Calculated properties

At the r2SCAN meta-GGA level, GaRbCs2OS2 (P2_1/c, monoclinic) shows a calculated density of 3.96 g/cm3, an energy above the lowest-energy combination of other phases of 0 meV/atom and a cohesive energy E_c of 3.46 eV per atom.
At the r2SCAN meta-GGA level, Ru3TaB (Pm-3m, cubic) shows a calculated density of 12.45 g/cm3, an energy above the lowest-energy combination of other phases of 92 meV/atom, a cohesive energy E_c of 6.95 eV per atom and an electronic density of states at the Fermi level N(E_F) of 0.25 per eV per atom.